DFT results

Within HSE06 hybrid DFT, Cd$_{3}$Mg$_{2}$S$_{3}$Te$_{2}$ (R3m) (-1.6% axial strain in the [11$\bar{2}$0] direction) is found to have an atomic volume of 28 Å³ per atom.
Ag$_{3}$ZrY$_{2}$ (P$\bar{3}$m1) was studied in PET-OMat-S (machine-learned potential) (remark: without LO-TO splitting), where its highest optical phonon frequency at Γ equals 145 cm⁻¹.
Within HSE06 hybrid DFT, MgSiAsP (I2$_{1}$2$_{1}$2$_{1}$) is found to have a computed E$_{g}$^dir of 1.913 eV.
Within SevenNet-0 (machine-learned potential), BiCdLiF$_{6}$ (P3) is found to have a G$_{H}$ of 25.57 GPa, a polycrystalline Young's modulus (Hill) of 67.74 GPa, a C11 of 88.24 GPa, a C12 of 45.22 GPa, a C13 of 52.49 GPa and a C33 of 106.6 GPa.